TlInO4H2 (R-3m, #166) was studied in r2SCAN+rVV10, where its net moment equals 0.00 μB per atom.

IrSiO4 (Cmmm, #65) was studied in r²SCAN, where its net moment equals 0.00 μB per atom.

Within r²SCAN, La2BN3 (Cmcm, #63) is found to have a net moment of 0.00 μB per atom.

MgTiS2Cl2 (P-3m1, #164) was studied in rev-vdW-DF2, where its net moment equals 0.00 μB per atom.

Ba2OSe (P4/nmm, #129) was studied in r2SCAN+rVV10, where its net moment equals 0.00 μB per atom.

ScGa2CrSe6 (R-3m, #166) was studied in r2SCAN+rVV10, where its net moment equals 0.27 μB per atom.

lithium manganate(V) (P-43m, #215) was studied in r2SCAN+U, where its net moment equals 0.00 μB per atom.

Na2FeSc3O7 (P6_3/mmc, #194) was studied in r2SCAN+U, where its net moment equals 0.00 μB per atom.

strontium carbide (Cmce, #64) was studied in r2SCAN+rVV10, where its net moment equals 0.00 μB per atom.

Within r²SCAN, TlRuO4 (P4_2/mmc, #131) is found to have a net moment of 0.00 μB per atom.

Ca2Cu2Te3 (C2/m, #12) was studied in r²SCAN, where its net moment equals 0.00 μB per atom.

Within r²SCAN, YFe8Al4 (I4/mmm) is found to have a net moment of 1.46 μB per atom.

Within r²SCAN, MgInAlO4 (Pnma, #62) is found to have a net moment of 0.00 μB per atom.

Within r²SCAN, ordered K0.5Na0.5TcO3 (Fm-3m, #225) is found to have a net moment of 0.00 μB per atom.

VSb3S6 (P21/m) was studied in r2SCAN+rVV10, where its net moment equals 0.00 μB per atom.

Within r²SCAN, CuGa3O5 (P-3m1) is found to have a net moment of 0.00 μB per atom.